According to CCSD(T) with measured sublimation enthalpies and rev-vdW-DF2's formation energy of the solid, the reaction Ir(EtCp)(cod)(g) + SiCl4(g) + 9/2 H2(g) → IrSi(s) + cyclo[C(CHCH3)CHCHCHCH](g) + 2 C2H4(g) + C2H2(g) + 2 CH4(g) + 4 HCl(g) (cod: 1,5-cyclooctadiene) has a reaction enthalpy ΔH at T = 298 K of 3.92 eV.

At the HSE06 on r2SCAN geometries level, an In atom (with a share of the trapped electrons; neighbours O at 2.04, 2.14, 2.17 and 2.21 Å; nearest metal In at 3.14 Å; 1.96 Å from the defect) at an O vacancy (charge 0; the missing O was bonded to 4 In; nearest metals In at 1.6 Å, In at 2.0 Å, In at 2.2 Å, In at 2.6 Å and Ga at 3.7 Å) in a-InGaZnO (In:Ga:Zn = 4:1:1) (remark: such values missed their lab check, which had only other elements; a learned potential made the glass; it may ionize in a larger cell) shows an indium-115 quadrupolar coupling C_Q of -303 MHz and an asymmetry η_Q of the quadrupole coupling tensor of 0.07.

According to HSE06 on r2SCAN geometries, an O atom (bonded to 2 In and 1 Ga at 1.80 to 2.12 Å) in a-InGaZnO (In:Ga:Zn = 3:1:1) (defect-free quenched configuration #1) (remark: such values missed their lab check; a learned potential made the glass) has a ¹⁷O quadrupolar coupling constant C_Q of 5.61 MHz.

According to harmonic transition-state theory on r2SCAN+rVV10//rev-vdW-DF2, the elementary step MoI2* → MoI* + I* on N-covered Mo(110) with 10.7 preadsorbed N atoms per nm² (lateral cell area: 1.12 nm²) (remark: the same calculation in rev-vdW-DF2 missed its lab check on clean surfaces' barriers; the surface itself rearranges; the layer has a lower arrangement that the search missed; the barrier may be too high, as the path starts above the reactants' lowest state; the layer rearranges into a higher form than its reference, and a lower one may exist) has a log10(k_1/s⁻¹), forward step, T = 200 °C of -2.7, a log10(k_1/s⁻¹), forward step, T = 300 °C of -0.1 and a log10(k_1/s⁻¹), forward step, T = 400 °C of 1.8.

According to r2SCAN+rVV10, an O atom (in C4H13N2OSn; bonded to H and Sn; accepting an H bond from O, donating an H bond to O) of the adsorbed product of the step O-Sn(NMe2)3* + H2O → O-Sn(NMe2)2(OH)* + HNMe2 (earlier: Sn(NMe2)4 binds at O-H and loses NMe2 as HNMe2) on α-cristobalite SiO2(101) with 4.9 Q³ silanols/nm² (coverage 0.61 × 10¹⁴ cm⁻²) (remark: the product may have lower forms) has a bond length d(O-H) of 0.97 angstrom, a bond length d(O-Sn) of 1.98 angstrom, a H···A distance as acceptor A in O–H···A of 1.72 angstrom, a H···A contact length of the donated hydrogen bond (A = O) of 2.17 angstrom and a z − z(top heavy atom of the adsorbate-free surface) of 1.5 angstrom.

At the G0W0@r2SCAN + r2SCAN+rVV10 relaxation energies level, germanium replacing tellurium in zinc telluride (ZnTe) [#216] (remark: spin-orbit coupling matters here, and is left out; may be too deep; a doubtful quasiparticle; not converged with the cell's size; not checked against measurements) shows a donor level (+1/0) above E_v of 0.42 eV.

According to PBEsol, polar Pca2₁ Hf0.5Zr0.5O2 containing Mg on 3.12% of cation sites together with compensating O-site vacancies on 1.56% of O sites ((111) thin film, +1% epitaxial strain, one Zr16Hf15MgO63 SQS supercell, lowest unconstrained path found for ferroelectric switching of 32 f.u.) (remark: not checked against measurements; the saddle is unconfirmed) has an energy barrier to polarisation reversal, ΔE_b of 35.3 meV per formula unit.

At the r2SCAN ΔSCF on r2SCAN+rVV10 geometries level, a Si atom (in SiH2; bonded to 2 H, and to 2 Si and Ni of the surface) of reacted SiH3 (split into SiH2 (on Ni and Si) and H (on Si)) on bare, unpassivated NiSi(010) (space group No. 62, Pnma setting, b shortest) (coverage 0.89 × 10¹⁴ cm⁻²) (remark: its lab check passed, but had no case like this; the thin slab distorts; the surface is metastable, as it has a lower form; other products may be lower) shows a Si 2p3/2 core-electron binding energy (CEBE) from E_F on a scale anchored to one measured line of 99.45 eV, a Si 2p3/2 binding energy shift relative to the substrate peak of -0.12 eV, a Si 2p3/2 core-level shift excluding final-state screening, relative to the same line of the substrate of -0.42 eV and a Si 2p3/2 XPS shift due to final-state effects, measured from the substrate's own peak of 0.30 eV.

At the LDA on r2SCAN+rVV10 geometries level, a shorted capacitor of wurtzite GaN (0001) between RhAl(110) electrodes (8 cation planes thick, CsCl-type RhAl strained to fit the film, abrupt single-domain model) (remark: the same calculation in r2SCAN+rVV10 missed its lab check; the electrode is strained by up to 7.4%; includes any change in the interface's bonding) shows a Φ_n(P away from electrode) − Φ_n(P toward electrode) of -0.67 eV.

According to RPBE//r2SCAN+rVV10, the reaction H* + H* → H2(g) (recombinative desorption) at the two atoms of one dimer (Si-H and Ge-H) on H-covered pseudomorphic Si0.5Ge0.5(001)-2×1 with the in-plane lattice of Si, film strain −2.0% (lateral cell area of 2.36 nm²) (remark: r2SCAN+rVV10 missed its lab check on barriers; a higher saddle may lie on the way; one random arrangement of the alloy; other bonds change too; the surface rearranged as it relaxed) has an E_a of 2.01 eV and an activation energy of the reverse reaction starting from the adsorbed products of 0.73 eV.

At the r2SCAN+rVV10 level, the band of the Ge-H stretch of GeH bonded to three Ge (2 modes per cell) at the reacting site after the step PH3(g) → PH2* + H* (at two bonded surface atoms (bare Ge and bare Ge)) on Ge(110) covered with hydrogen except at the reacting site (A_cell = 1.4 nm²) (remark: the product may have lower forms) shows a harmonic freq. (intensity-weighted avg.) of 2047 cm-1, a 0→1 transition wavenumber (Morse oscillator estimate) of 1966 cm-1 and a vibrational wavenumber in the harmonic approximation with hydrogen exchanged for deuterium of 1457 cm-1.

According to r2SCAN ΔSCF on r2SCAN+rVV10 geometries, a Cl atom (bonded to 3 Rh of the surface) of reacted ClF3 (split into Cl (on Rh) and 3 × F (on Rh)) on pristine rhodium (111) substrate (coverage 1.01 × 10¹⁴ cm⁻²) (remark: its lab check passed, but had no case like this; other products may be lower) has a Cl 2p3/2 core-electron binding energy (CEBE) from E_F on a scale anchored to one measured line of 198.58 eV.

At the PBEsol level, the Rh2Si-terminated MnP-type RhSi(101) / 7 atomic planes of N-terminated rock-salt TiN(111) / Rh2Si-terminated MnP-type RhSi(101) junction (stacking sequence from the bottom, 4:14:4 surface-cell match, coherency strain at most 3.8%, relative azimuthal rotation of close-packed rows between neighbours 8° then 8°, untwinned leads of identical orientation) (remark: the same calculation in r2SCAN missed its lab check; an idealized interface; a lower structure may exist) shows a work of adhesion at the upper TiN/RhSi interface of 2.36 J/m^2.

According to LDA, antipolar Pbca-ZrO2 with 6.25% of the host cations replaced by germanium (epitaxially strained to the (111) plane of the polar phase at -2% biaxial strain, in its own lowest-energy orientation, single Zr30Ge2O64 SQS) (remark: not checked against measurements) has a shortest pseudocubic lattice parameter of 4.947 angstrom, a median of the three pseudocubic lattice parameters of 4.986 angstrom and a maximum pseudocubic lattice parameter of 5.166 angstrom.

At the ωB97M(2)//PBE0-D3(BJ) level, the gas-phase reaction Ga(NEtMe)3 + HF → GaF(NEtMe)2 + HNEtMe (remark: not checked against measurements) shows an enthalpy change of the reaction at 298 K of -66.5 kJ/mol.

According to HSE06 on r2SCAN geometries, Te-doped 3C-SiC (F-43m) with 3.12% of the Si sites substituted (1.5×10²¹ cm⁻³) (neutral dopants in a periodic supercell, lattice constants fixed at the undoped r2SCAN values, -43m site symmetry, without SOC) (remark: this method missed its lab check; another form is close in energy, and other methods may prefer it) has an optical mass m_opt of the unperturbed host bands filled to the same electron concentration of 0.402 m0 and a bare plasma energy for the same number of electrons in the rigid bands of the undoped host of 3.22 eV.

At the r2SCAN level, a carbon interstitial in beta-trisilicon tetranitride [#176] (charge -2, on the N site with 3 Si at 1.73 to 1.74 Å, atom: Si with 3 N at 1.72 to 1.74 Å and 1 C at 1.80 Å, 1.8 Å from the defect) shows a net Bader charge on Si in the ground state of 3.01 e and a change in Si Bader charge relative to the perfect crystal of -0.07 e.

At the LAK on r2SCAN geometries level, GaAs (F-43m) with O on 6.25% of the As sites (1.4×10²¹ cm⁻³) (periodic array of neutral dopants, at the undoped r2SCAN lattice, no spin-orbit coupling) (remark: not checked against measurements; its carriers are neither clearly free nor bound) shows a L-valley energy relative to the conduction band minimum in the undoped host of 0.276 eV.

According to ωB97M-V//r2SCAN+rVV10, the reaction TiCl4 → TiCl3* + Cl* on amorphous TiO2 surface with an OH density of 4.1 nm⁻² (slab cell with a surface area of 1.46 nm²) (remark: r2SCAN+rVV10 missed its lab check on barriers; one patch of a glass that a learned potential made) has a transition-state level, with the zero of energy at the separated reactants of -1.02 eV.

At the LDA level, Ge-doped polar orthorhombic (Pca2_1) ZrO2 with Ge on 6.25% of the cation sites and uncompensated vacancies on 3.12% of the O sites (cell and ions relaxed to zero stress, single Zr30Ge2O62 SQS cell, single-domain state, 1 along the long axis, 3 along P measured from the fluorite phase) (remark: not checked against measurements) shows an elastic constant C11 of 304 GPa, an elastic constant C22 of 312 GPa, an elastic constant C33 of 287 GPa, an elastic constant C23 of 80 GPa, an elastic constant C13 of 62 GPa and an elastic constant C12 of 99 GPa.

According to optB88-vdW//rev-vdW-DF2, the surface reaction MoF5* + SiCl3* ⟶ MoF4* + SiCl3F* on the Si-terminated Mo3Si(110) slab (remark: the same calculation in rev-vdW-DF2 missed its lab check; further bonds break past the saddle) has an activation barrier with respect to the separately adsorbed reactants of 0.82 eV.

At the HSE06 level, a zinc interstitial in Al7BN8 [#8] (ordered alloy) (remark: a lower state may be missing; the guest may have taken a host atom's site; the host's gap may be too narrow; this method missed its lab check) shows a double donor level (+2/+1) above E_v of 2.83 eV, a double donor level (+2/+1) below E_c of 2.23 eV, a donor level (+1/0) above E_v of 3.44 eV and a donor ionization energy (+1/0) of 1.61 eV.

According to r2SCAN ΔSCF on HSE06 geometries, an O atom (bonded to 1 Si at 1.69 Å, 1 Zr at 2.20 Å and 1 Hf at 2.48 Å; 2.0 Å from the defect's centre; 0.1 Å into the amorphous SiO2 from the interface) at an O vacancy (charge +2; 1.8 Å into the orthorhombic Hf0.5Zr0.5O2 from the interface) in a stack of o-phase Hf0.5Zr0.5O2(100) on an amorphous SiO2 layer (remark: atoms' shifts narrowly missed their lab check; one small model of the interface; the alloy is an ordered stand-in) has an E_B(O 1s, with defect) − E_B(O 1s, same atom without defect) of 1.38 eV.

According to scalar-relativistic PBE0, the isolated neutral He–Be diatomic system (energy: CM frame, scattering: classical, potential: repulsive part, state: lowest found) (remark: not checked against measurements) has a diffusion cross-section Q⁽¹⁾ at E = 100 eV of 0.544 Å², a diffusion cross-section Q⁽¹⁾ at E = 300 eV of 0.187 Å² and a diffusion cross-section Q⁽¹⁾ at E = 1000 eV of 0.0422 Å².

At the rev-vdW-DF2//r2SCAN+rVV10 level, the reaction Al* + 3 F* + Hacac(g) → Al vacancy + AlF2(acac)(g) + HF(g) at a top Al atom (originally bonded to 5 F) on amorphous AlF3 (a-AlF3) (A = 1.39 nm² per surface cell) (remark: r2SCAN+rVV10 missed its lab check on which materials etch; one site of one small amorphous model) shows a net reaction energy per atom removed of 2.65 eV.

At the HSE06 level, ZrO2 (monoclinic, P21/c) with an overall La cation-site occupancy of 12.5%, a compensating O-site vacancy fraction of 3.12% and dopants filling in sequence consecutive cation planes parallel to the polar phase's ac plane (relaxed lattice, Zr28La4O62 simulation cell) (remark: not checked against measurements) shows a calculated bandgap energy (counting any defect levels) of 5.0 eV.

According to transition-state theory on PBE0-D3(BJ), the gas-phase reaction Si(OMe)3(O2CH) → SiH(OMe)3 + CO2 (remark: not checked against measurements) has a common logarithm of the unimolecular rate coefficient in the high-pressure limit (s⁻¹), 200 °C of -11.5, a common logarithm of the unimolecular rate coefficient in the high-pressure limit (s⁻¹), 300 °C of -7.3 and a common logarithm of the unimolecular rate coefficient in the high-pressure limit (s⁻¹), 400 °C of -4.3.

At the r2SCAN level, an H atom (of a hydroxyl; nearest O at 0.988 and 1.87 Å; its O has Zn at 1.99 Å (which has 4 O), Zn at 2.07 Å (4 O), Zn at 2.08 Å (5 O)) at interstitial H (charge -1; as a hydroxyl; nearest metals Zn at 2.3 Å, Zn at 2.6 Å, Zn at 2.6 Å, In at 2.7 Å and Zn at 2.9 Å) in InGaZnO4 (amorphous, quench rate = 3 K/ps) (remark: such values missed their lab check, which had only other elements; a learned potential made the glass; metals trap two of the electrons, and in HSE06 such forms are almost never as stable as charge +1; includes a lasting rearrangement of the glass) shows a NQCC C_Q for ²H of 0.228 MHz and an asymmetry η_Q of the quadrupole coupling tensor of 0.07.

According to ωB97M(2)//PBE0-D3(BJ), the gas-phase reaction Ge(NEt2)2 → GeH(NEt2) + EtN=CHMe (remark: not checked against measurements) has an enthalpy change of the reaction at 298 K of 115.1 kJ/mol.

At the r2SCAN level, the symmetrical tilt grain boundary (11-23)[1-100] in hcp hafnium (remark: the boundary is a wide layer) shows a largest interstitial void radius, measured to the nearest nucleus of 2.25 angstrom.

At the r2SCAN+rVV10 level, TiBr4 adsorbed on bare Si(100), with buckled dimers (p(2×2)) (coverage 0.85 per nm², intact) (remark: partly dissociated, with a bond stretched by over 18%; the gap nearly closes, so it's sensitive to the cell and method; at best metastable, as a reacted form is lower in r2SCAN+rVV10) shows an energy cost of deforming the surface to its adsorbed geometry of 0.72 eV, an E(adsorbate in adsorbed geometry) − E(relaxed free adsorbate) of 3.33 eV, an adsorbate-surface interaction energy E_int at the adsorbed geometry of -6.33 eV, an adsorption energy contribution from nonlocal vdW correlation of -0.48 eV, a ΔZPE_ads of 0.00 eV and a highest adsorbate harmonic frequency of 357 cm-1.

At the ωB97M-V//ωB97X-D3(BJ) level, the gas-phase dissociation SiF(SH)⁺ → SiF + SH⁺ (remark: not checked against measurements) shows a ΔE_diss(0 K) of 4.78 eV.